Simulation summary

formula & case & theory & remark & result \\
\hline
In-Ga-Zn oxide (amorphous, 1:1:2 metal atomic ratio) & Ga atom (bonded to 4 O; 3.29 Å from the defect) at interstitial H (charge -1; as H on metal; nearest metals Ga at 1.7 Å, In at 1.9 Å, Zn at 2.8 Å, Zn at 2.9 Å and Zn at 3.2 Å) & LAK on r2SCAN geometries & such values missed their lab check; a learned potential made the glass; usually not the lowest form at this charge; the sign means little, as η is near 1 & ⁷¹Ga C_Q 15.2 MHz \\
amorphous gallium zinc oxide with an atomic Ga:Zn ratio of 5:1 & Ga atom (with a share of the trapped electrons; neighbours O at 1.89, 1.93 and 2.00 Å; nearest metal Zn at 2.45 Å; 3.59 Å from the defect) at interstitial H (charge -1; as a hydroxyl; nearest metals Ga at 2.3 Å, Ga at 2.6 Å, Ga at 2.7 Å, Zn at 3.0 Å and Ga at 3.2 Å) & HSE06 on r2SCAN geometries & such values missed their lab check; a learned potential made the glass; metals trap two of the electrons; includes a lasting rearrangement of the glass; the sign means little, as η is near 1 & ⁷¹Ga C_Q 28.6 MHz; asymmetry parameter η of the electric field gradient tensor 0.99 \\